Computed values

*CH3CHOH → *CH2CHOH + *H over Ru(0001); harmonic transition-state theory on r2SCAN+rVV10//rev-vdW-DF2 (remark: the same calculation in rev-vdW-DF2 missed its lab check on barriers); log10 of the rate constant of the forward reaction in s⁻¹ at 200 °C: 10.0; log10 of the rate constant of the forward reaction in s⁻¹ at 300 °C: 10.6; log10 of the rate constant of the forward reaction in s⁻¹ at 400 °C: 11.0; lg(k_rev/s⁻¹) at 300 °C, site-normalised, unit coverages: 5.2
reaction MoCp(CO)2(NO)* → MoCp(CO)(NO)* + CO* on Mo(110) precovered with 4.6 H per nm², 1.75 nm² cell; harmonic transition-state theory on r2SCAN+rVV10//rev-vdW-DF2 (remark: the same calculation in rev-vdW-DF2 missed its lab check on clean surfaces' barriers; may be too fast, as any rise to the separated fragments isn't counted); log10 of the rate constant of the forward reaction in s⁻¹ at 200 °C: 7.5; log10 of the rate constant of the forward reaction in s⁻¹ at 300 °C: 8.5; log10 of the rate constant of the forward reaction in s⁻¹ at 400 °C: 9.2; log10 of the unblocked reaction probability per gas-surface encounter at 300 °C (no blocking by the layer): 0.0
the reaction PF2* → PF* + F* on Rh(211); harmonic transition-state theory on RPBE//rev-vdW-DF2; log10 of the rate constant of the forward reaction in s⁻¹ at 200 °C: 5.9; log10 of the rate constant of the forward reaction in s⁻¹ at 300 °C: 7.1; log10 of the rate constant of the forward reaction in s⁻¹ at 400 °C: 8.0; lg(k_rev/s⁻¹) at 300 °C, site-normalised, unit coverages: 2.3
*CH3CH2CH → *CH3CH2C + *H over Ir(111); harmonic transition-state theory on optB88-vdW//rev-vdW-DF2 (remark: the same calculation in rev-vdW-DF2 missed its lab check on barriers; the saddle is mainly another motion than the bond's breaking); log10 of the rate constant of the forward reaction in s⁻¹ at 200 °C: 12.0; log10 of the rate constant of the forward reaction in s⁻¹ at 300 °C: 12.1; log10 of the rate constant of the forward reaction in s⁻¹ at 400 °C: 12.2; lg(k_rev/s⁻¹) at 300 °C, site-normalised, unit coverages: 3.4